Calculated properties

With r²SCAN, we obtain for PdTa in P4/nmm a density of states within about 0.4 eV of the Fermi level of 0.565 states/eV per atom.

With MGGAC, we obtain for Sc3C in R-3m a density of states within about 0.4 eV of the Fermi level of 0.913 states/eV per atom.

With rev-vdW-DF2, we obtain for TaNbN2 in Pmma (1 + 1 superlattice) a density of states within about 0.4 eV of the Fermi level of 0.192 states/eV per atom.

Calculations on Ga3Al3Pd4 in P2/c (2:2 superlattice) with SOGGA (remark: doubtful) yield a density of states within about 0.4 eV of the Fermi level of 0.268 states/eV per atom.

Calculations on L12 SnPt3 in Pm-3m with PBEsol yield a density of states within about 0.4 eV of the Fermi level of 0.337 states/eV per atom.

Calculations on Cu2NiSr in R3m with vdW-DF yield a density of states within about 0.4 eV of the Fermi level of 0.517 states/eV per atom.

With HISS, we obtain for ZnSc3N in Pm-3m a density of states within about 0.4 eV of the Fermi level of 0.213 states/eV per atom.

With PBEsol+SOC, we obtain for FeRuNi2Au4 in P4mm (1 + 1 superlattice) a density of states within about 0.4 eV of the Fermi level of 0.942 states/eV per atom, a largest spin moment on one atom of 2.749 μB and a largest orbital moment on one atom, in size of 0.065 μB.

With r²SCAN, we obtain for IrRh3 in I4/mmm a density of states within about 0.4 eV of the Fermi level of 1.194 states/eV per atom.

With BLYP, we obtain for Bi4Zn4SrBa in P4/mmm (1:1 superlattice) (remark: doubtful: the k-mesh, or the interpolation on it, may be too coarse) a density of states within about 0.4 eV of the Fermi level of 0.295 states/eV per atom.

With HSE06, we obtain for C15 Os2La in Fd-3m a density of states within about 0.4 eV of the Fermi level of 0.847 states/eV per atom.

Calculations on CdZnLa2Si2 in Imm2 (1:1 superlattice) with WC yield a density of states within about 0.4 eV of the Fermi level of 0.663 states/eV per atom.

With r²SCAN, we obtain for SnZn3Co2MgSi in P3m1 (1:1 superlattice) a density of states within about 0.4 eV of the Fermi level of 0.392 states/eV per atom.

With WC, we obtain for BiSc2Sb in P3m1 (2:2 superlattice) a density of states within about 0.4 eV of the Fermi level of 0.281 states/eV per atom.

With PBEsol, we obtain for Cu4AuAg in Amm2 (1:1 superlattice) a density of states within about 0.4 eV of the Fermi level of 0.282 states/eV per atom.

Calculations on LaScPd2Ga2 in P-3m1 with rMS-RPBEl yield a density of states within about 0.4 eV of the Fermi level of 0.692 states/eV per atom.

With HSE06, we obtain for Bi2InAu3 in I4/mmm a density of states within about 0.4 eV of the Fermi level of 0.432 states/eV per atom.

With PBEsol, we obtain for Ag3Mg3Pt2 in R-3m (2:2 superlattice) (remark: doubtful) a density of states within about 0.4 eV of the Fermi level of 0.330 states/eV per atom.

With PBEsol, we obtain for AuPdTi in Cmmm (1:1 superlattice) a density of states within about 0.4 eV of the Fermi level of 0.539 states/eV per atom.

Calculations on CrB in Cmcm with r²SCAN yield a density of states within about 0.4 eV of the Fermi level of 0.631 states/eV per atom.

With r²SCAN, we obtain for TiZrS2 in Pmma (1:1 superlattice) a density of states within about 0.4 eV of the Fermi level of 0.507 states/eV per atom.

With optB88-vdW, we obtain for Sn2AuCuCa in P2/m (1:1 superlattice) a density of states within about 0.4 eV of the Fermi level of 0.380 states/eV per atom.

Calculations on Sc6SiGeS4 in Pmmn (2:2 superlattice) with LDA yield a density of states within about 0.4 eV of the Fermi level of 0.339 states/eV per atom.

Calculations on Al3Ta4Si3 in P2/c (2:2 superlattice) with mTASK yield a density of states within about 0.4 eV of the Fermi level of 0.352 states/eV per atom.

Calculations on Nb2SeS in Pmm2 (4:4 superlattice) with r²SCAN yield a density of states within about 0.4 eV of the Fermi level of 0.639 states/eV per atom.

With PBEsol, we obtain for HgIn4SeTeS in P2/m (3:3 superlattice) a density of states within about 0.4 eV of the Fermi level of 0.359 states/eV per atom.

Calculations on In4Sr3BaP4 in I4mm with PBEsol yield a density of states within about 0.4 eV of the Fermi level of 0.302 states/eV per atom.

With HSE06, we obtain for Cu3MgBa2Sb4 in P-4m2 a density of states within about 0.4 eV of the Fermi level of 0.102 states/eV per atom.

With r²SCAN, we obtain for CoAuCuIn in P42/mmc (remark: not the ground state; doubtful) a density of states within about 0.4 eV of the Fermi level of 0.690 states/eV per atom.

Calculations on NbNiPt in Pmmn (2 + 2 superlattice) with PBEsol yield a density of states within about 0.4 eV of the Fermi level of 0.683 states/eV per atom.

With WC, we obtain for ZrTiCo4 in F-43m a density of states within about 0.4 eV of the Fermi level of 1.326 states/eV per atom.

With rVV10, we obtain for Ni3CoSe2S2 in P-42m (2:2 superlattice) a density of states within about 0.4 eV of the Fermi level of 0.896 states/eV per atom, a spin polarisation near the Fermi level of 10.63 %, a largest spin moment on one atom of 1.132 μB, a magnetocrystalline anisotropy (positive for an easy axis) of -0.016 meV/atom, a magnetocrystalline anisotropy per volume (positive for an easy axis) of -0.142 MJ/m³ and an orbital moment of the most magnetic element of 0.031 μB.